Calculated properties

At the DFT-PBEsol level, polar orthorhombic HfO₂ with Ce substituting for 6.25% of the cations ((001) film, +1% epitaxial strain, one Hf₃₀Ce₂O₆₄ SQS supercell) (remark: not checked against measurements) shows an a-axis length of 5.300 Å, a unit-cell edge b of 5.096 Å and a unit-cell dimension along the c axis of 5.038 Å.

At the DFT-HSE06 level, an H-occupied O vacancy in amorphous In-Ga oxide with In:Ga = 1:2 (mean over 4 sites with 2×In + 1×Ga around each) (remark: a learned potential made the glass; not checked against measurements) shows an insertion energy per H into the vacancy from H₂ gas, empty charge state 0, filled charge state +1, EF = CBM (negative means favourable) of 0.03 eV and an insertion energy per H into the vacancy from H₂ gas, empty charge state +2, filled charge state +1, EF = CBM (negative means favourable) of -0.98 eV.

According to r2SCAN on r2SCAN+rVV10 geometries, 2H-WSe₂ (P63/mmc) substitutionally doped with vanadium to 3.2×10²⁰ cm⁻³ (2% of the tungsten sites) (bulk layered material, ordered neutral dopants, lattice constants fixed at pristine r2SCAN+rVV10 values, SOC neglected) (remark: the same calculation in HSE06 missed its lab check) has a rigid-band optical mass of the undoped host at the same hole density of 0.855 m0 and an unscreened plasma energy of the undoped host in the rigid-band approximation at the same hole concentration of 0.721 eV.

According to r2SCAN+rVV10//rev-vdW-DF2, C2H6 adsorbed on Mo(321) (remark: the same calculation in rev-vdW-DF2 missed its lab check on binding energies) has a Gibbs free energy change on adsorption (harmonic) at 200 °C and 10 Pa of 0.51 eV, a Gibbs free energy change on adsorption (harmonic) at 300 °C and 10 Pa of 0.72 eV and a Gibbs free energy change on adsorption (harmonic) at 400 °C and 10 Pa of 0.92 eV.

According to PBEsol on r2SCAN+rVV10 geometries, Al-substituted rutile TiO₂ (8-f.u. supercell, 2 Al_Ti, 1 oxygen vacancy) (most stable configuration found, (100)-oriented film, +1% in-plane biaxial strain, P1 symmetry, axes of the ideal rutile cell) (remark: this method missed its lab check) has an ε∞,aa of 5.51, a high-frequency relative permittivity ε∞ in the b direction of 5.63 and an optical dielectric constant along the c axis of 6.51.

According to PBE0-D3(BJ), gaseous Mg(acac)2(NHMe2) (acac: acetylacetonato) has a shortest Mg-O distance, centre to ligand of 1.977 Å, a longest Mg–O distance from central atom to ligand of 2.022 Å, a Mg-N bond distance, center to ligand of 2.186 Å, a q_IAO of the central Mg of 1.64 e and an atoms-in-molecules (AIM) charge of the central Mg atom of 1.76 e.

At the LAK on r2SCAN geometries level, a Ga atom (bonded to 4 O; 2.22 Å from the defect) at interstitial H (charge -1; as H on metal; nearest metals In at 1.9 Å, In at 2.1 Å, Ga at 2.2 Å, Zn at 3.0 Å and Zn at 3.1 Å) in amorphous In-Ga-Zn-O (In:Ga:Zn = 5:1:3) (remark: such values missed their lab check; a learned potential made the glass; usually not the lowest form at this charge) shows a ⁷¹Ga QCC (C_Q) of -13.2 MHz.

According to B2GP-PLYP-D3(BJ)//ωB97X-D3(BJ), the appearance of H⁺ from gaseous RuH₂(PF₃)₃ under electron impact (co-products: RuH(PF₃)₃ + 2 e⁻) (remark: not checked against measurements) has a thermochemical onset at 0 K of 16.64 eV.

According to LAK on r2SCAN geometries, an O atom (bonded to 3 Ga; 2.76 Å from the defect) at an O vacancy holding one H (charge -1; as H on metal; the missing O was bonded to 1 In and 2 Ga; nearest metals Ga at 1.5 Å, Zn at 1.6 Å, Zn at 2.3 Å, Ga at 2.5 Å and Ga at 3.0 Å) in InGaZnO₄ (amorphous) (remark: such values missed their lab check; a learned potential made the glass; metals trap two of the electrons, and in HSE06 such forms are almost never as stable as charge +1) has a C_Q(¹⁷O) of 4.70 MHz.

At the DFT-PBEsol level, Yb-doped polar orthorhombic Hf₀.₅Zr₀.₅O₂ (Pca2₁) with Yb on 18.8% of cation sites and charge-compensating vacancies on 4.69% of O sites (σ = 0, single SQS configuration, Hf₁₃Zr₁₃Yb₆O₆₁) (remark: not checked against measurements; the polar phase is strongly distorted) shows an a-axis length of 5.231 Å, a unit-cell edge b of 5.078 Å and a unit-cell dimension along the c axis of 5.119 Å.

According to r2SCAN ΔSCF, Oᵢ in β-silicon nitride (charge 0, atom: Si with 4 N at 1.74 to 1.87 Å and 1 O at 1.80 Å, 1.8 Å from the defect) (remark: such values missed their lab check; the frozen core may make Si's shifts 10 to 20% too large) has a Si 2p binding energy shift with respect to the pristine bulk of 0.36 eV, an initial-state contribution to the Si 2p core-level shift relative to the perfect crystal of 0.41 eV and a final-state relaxation contribution to the Si 2p BE shift from the perfect-lattice value of -0.05 eV.

At the transition-state theory on optB88-vdW//r2SCAN+rVV10 level, the reaction Hf(NMe2)4 → HfC4H12N2* + C2H6N* + C2H6N* (Hf(NMe2)4 = tetrakis(dimethylamido)hafnium) at a full inhibitor layer of butanethiol (bound by BuSH → C4H9S* + H*; 0.7 per nm²) on dehydrated amorphous SiO₂ with 1.4 free OH groups per nm² and strained, exposed Si atoms (1.45 nm² supercell, gas pressure 10 Pa) (remark: not checked against measurements; an unconfirmed saddle; one patch of a glass that a learned potential made; the slab has a lower form; with estimated vibrations) shows a log10 of the rate constant from the adsorbed state in s⁻¹ at 250 °C of 3.2.

According to ωB97M-V/SMD//B3LYP-D4, the aqueous oxidation of the Ge-Si bond of GeH2-Si on an edge of a ten-atom cage cut from silicon and capped with H, as on a (100) face, with Si elsewhere (a cluster model of SiGe) by HO2⁻ (3 additional explicit water molecules, 1 M etchant, stepwise oxidation) (remark: this method missed its lab check; the change with temperature is unreliable; ωB97M-V's barriers for Ge and SiGe are far above those from measured etch rates) has a ΔG‡ at 80 °C (maximum rise in G from the reactants or any prior minimum) of 65.5 kJ/mol and a log10(k_Eyring/s⁻¹) per bond at 80 °C with 1 mol/L etchant of 3.2.

At the a collision-limit estimate on PBE0-D3(BJ) level, the gas-phase reaction SiMe3(NMe2) → SiMe2(NMe2) + Me (remark: not checked against measurements) shows an upper limit of log10 k∞ (k∞ in s⁻¹) at 200 °C of -21.6, an upper limit of log10 k∞ (k∞ in s⁻¹) at 300 °C of -14.6 and an upper limit of log10 k∞ (k∞ in s⁻¹) at 400 °C of -9.7.

At the HSE06 on r2SCAN geometries level, an O vacancy (charge +1; the missing O was bonded to 4 Zn; nearest metals Zn at 1.9 Å, Zn at 1.9 Å, Zn at 2.0 Å, Zn at 2.1 Å and Zn at 3.5 Å) in amorphous oxide of In and Zn in the atomic ratio 1:5 (remark: not checked against measurements; a learned potential made the glass; it may ionize in a larger cell; this form is never the stable one in HSE06) shows a second-moment width √M2 of the full In, Ga and H ESR hyperfine envelope of 7.3 mT, a root-mean-square width of the entire electron spin resonance spectrum arising from indium, gallium and hydrogen hyperfine interactions (neglecting the nucleus that broadens it most) of 5.7 mT and a spin participation ratio (as a fraction of a cell of about 150 atoms) of 0.088.

At the harmonic transition-state theory on rev-vdW-DF2 level, SiI₃N(C(CH₃)(NCH₃))(CH₃)* → Me-amd* + SiI₃* on the Si-terminated NiSi₂(111) surface (Me-amd: N,N'-dimethylacetamidinate) (remark: this method missed its lab check on barriers; a lower, chelated state may have been missed; only an estimate, as no saddle converged) shows a log10 of the forward rate constant in s⁻¹ at 200 °C of 13.0, a log10 of the forward rate constant in s⁻¹ at 300 °C of 13.1 and a log10 of the forward rate constant in s⁻¹ at 400 °C of 13.1.

According to DFT-r2SCAN, a (110)-oriented surface of lithium fluoride in No. 225 (Li atom 1.39 Å beneath the outermost atom of a slab with a stepped cut, thickness 15.5 Å, in-plane cell 3.99 Å × 5.64 Å) has a q_Bader of 0.91 e and a d_min(Li-F) of 1.917 Å.

According to HSE06 on r2SCAN geometries, an In atom (bonded to 5 O at 2.10 to 2.24 Å) in amorphous In-Ga-Zn-O (In:Ga:Zn = 3:1:1) (quenched sample no. 4, free of defects) (remark: such values missed their lab check, which had only other elements; a learned potential made the glass) has a ¹¹⁵In NMR quadrupolar coupling parameter C_Q of 177 MHz.

According to PBEsol on r2SCAN+rVV10 geometries, La-substituted rutile TiO₂ (8-f.u. supercell, 2 La_Ti, 1 oxygen vacancy) (lowest-energy configuration sampled, (110) thin film at 0% biaxial epitaxial strain, space group P1, axes referred to ideal rutile with a ≤ b) (remark: not checked against measurements; the rutile cell is partly reconstructed; for one orientation of the dopants) has an average titanium Born charge along a of 4.70 e, an average Born dynamical charge of Ti along b of 4.81 e, a mean cc component of the Born effective charge tensor of Ti of 5.52 e, an average lanthanum Born charge along a of 4.20 e, an average Born dynamical charge of La along b of 4.40 e and a mean cc component of the Born effective charge tensor of La of 4.65 e.

At the CCSD(T) with measured sublimation enthalpies and rev-vdW-DF2's formation energy of the solid level, the overall reaction TaBr₅(g) + (9/2) SiH₃CH₃(g) = TaSi₂(s) + (5/2) SiBr₂(g) + (27/4) H₂(g) + (9/2) CH₃(g) shows a reaction enthalpy ΔH at T = 298 K of 10.86 eV.

At the rev-vdW-DF2 level, the bond-breaking step that turns adsorbed CH₃CH into adsorbed CH₃C plus hydrogen adatom on Co/Si-terminated CoSi₂(110) (remark: this method missed its lab check; a much lower path may exist) shows a transition-state energy relative to the adsorbed reactant of 1.30 eV.

According to rev-vdW-DF2, WF₆* → WF₅* + F* on the Si-terminated tetragonal WSi₂(112) surface (remark: this method puts whole depositions too far uphill) has a reaction energy relative to isolated adsorbed species, without coadsorbate interactions of -1.27 eV.

According to DFT (LDA), perovskite-structured BaSnO₃ ((001) film at +3% biaxial strain, space group Fmmm, pseudocubic axes a ≤ b) (remark: not checked against measurements; its symmetry isn't settled) has a unit-cell dimension a of 4.208 Å, a cell parameter along the b axis of 4.208 Å, a length of lattice vector c of 4.008 Å, a cell volume per formula unit of 70.97 Å³ and an average cation–anion–cation bond angle between linked octahedra of 172.5 °.

At the PW6B95-D3(BJ)//ωB97X-D3(BJ) level, the gas-phase addition MoO2(acac)2 + H2O → MoO(acac)2(OH)2 (acac: acetylacetonate) (remark: not checked against measurements) shows an enthalpy of reaction at 298 K of 56.4 kJ/mol.

At the ωB97M-V//PBE0-D3(BJ) level, the gas-phase reaction IrF5 → IrF4 + F (remark: not checked against measurements) shows a bond dissociation enthalpy, ΔH_298 of 170.6 kJ/mol, a free energy change ΔG for the reaction at 298 K, 1 bar of 135 kJ/mol, a free energy change ΔG for the reaction at 500 K, 1 bar of 110 kJ/mol and a free energy change ΔG for the reaction at 700 K, 1 bar of 85 kJ/mol.

At the detailed balance with unit sticking on optB88-vdW//rev-vdW-DF2 level, SiH₄* on Si/Ti-terminated Ti₅Si₃(0001) (remark: the same calculation in rev-vdW-DF2 missed its lab check on binding energies; the program warned about an electronic state) shows a log10 k_des(200 °C) in s⁻¹ of -7.5, a log10 k_des(300 °C) in s⁻¹ of -3.3 and a log10 k_des(400 °C) in s⁻¹ of -0.4.

At the HISS level, Zn_La in hexagonal lanthanum oxide in No. 164 (spin magnetic moments of 1 and 0 μB in charge states -2 and -3, respectively) (remark: one charge is never the lowest (negative U)) shows a ΔQ (-2/-3) of 5.06 amu^½ Å and a peak atomic displacement for the -2/-3 charge-state pair of 0.47 Å.

At the r2SCAN + defect scattering theory level, C on Si's site in TiSi2 in Cmcm (the 4c Si site whose nearest neighbor is Si at 2.38 Å) (remark: not checked against measurements) shows an average residual resistivity per at.% over crystal directions, dilute limit of 5.52 μΩ cm per at.%, a dilute-limit defect resistivity per at.% for current along a of 4.86 μΩ cm per at.%, a b-axis residual resistivity per atomic percent in the dilute limit of 7.95 μΩ cm per at.% and an out-of-plane (c-axis) residual resistivity per at.%, dilute limit of 3.74 μΩ cm per at.%.

According to r2SCAN-D4//ωB97X-D3(BJ), the Si⁻ + NH₃ channel in DEA to Si(NH₃) in the gas phase (remark: not checked against measurements) has a thermochemical onset at 0 K of -0.43 eV.

According to ωB97M-V//ωB97X-D3(BJ), the product complex of the gas-phase reaction RuO4 + Si(NH2)3 → RuO3 + Si(O)(NH2)3 (doublet; second reactant: a molecular model of a K centre, which is a threefold Si with an unpaired electron; surface modeled: silicon nitride) (remark: not checked against measurements) has a 298 K enthalpy referenced to the isolated reactants of -420.7 kJ/mol.

According to DFT (LDA), rutile TiO₂ with 1 Sc_Ti and 1 H_i per 8-f.u. cell (configuration: lowest energy found, geometry: stress-free, space group: P1, axes: ideal rutile with a ≤ b, single domain, 0 K, fixed strain) (remark: the same calculation in r2SCAN+rVV10 missed its lab check; undoped rutile TiO2 comes out much too soft) has an effective dielectric constant along the c axis over a ±1 MV/cm field range of 90.5, a polarization change ΔP from 0 to 1 MV/cm along the stiffer of the ±c directions of 7.89 μC/cm2, a dielectric energy density at 1 MV/cm along the stiffer of the ±c directions of 3.91 J/cm³, an electric polarisation induced by a 1 MV/cm field in the more polarisable sense of the c axis of 7.96 μC/cm2 and an electrostatic energy density stored under a field of 1 MV/cm applied in the softer sense of the c axis of 3.97 J/cm³.

At the ωB97M-V//ωB97X-D3(BJ) level, the appearance of Cl⁺ from gaseous WO₂Cl₂ under electron impact (co-products: WO₂Cl + 2 e⁻) (remark: not checked against measurements) shows a thermochemical onset at 0 K of 17.53 eV.